Computed values

PBEsol run on Cu2 Ga1 Zr1 in P63/mmc, #194 finished: density of electronic states g(E) within roughly 0.2 eV on either side of the Fermi level = 0.435 states/eV per atom, isotropic shear modulus μ (Hill approximation) = 65.65 GPa, isotropic Young's modulus in the Voigt–Reuss–Hill (VRH) scheme = 171.0 GPa, elastic constant C11 = 232.9 GPa, elastic constant C12 = 109.1 GPa, elastic constant C13 = 94.24 GPa
HSEsol run on Au1 Ir1 La3 in Cmcm, #63 finished: density of electronic states g(E) within roughly 0.2 eV on either side of the Fermi level = 0.639 states/eV per atom
PBEsol run on Al1 Ge2 Pt7 in I4/mmm, #139, (1 0 0) face, film 7.9 angstroms in thickness finished: density of electronic states g(E) within roughly 0.2 eV on either side of the Fermi level = 0.558 states/eV per atom
HSE06 run on Cu3 Ni2 Ru2 in R3m, #160, (11-20) face, film 5.1 angstroms in thickness (remark: doubtful: the cells may be in different spin or electronic states, so their differences needn't come from the stated change) finished: density of electronic states g(E) within roughly 0.2 eV on either side of the Fermi level = 0.491 states/eV per atom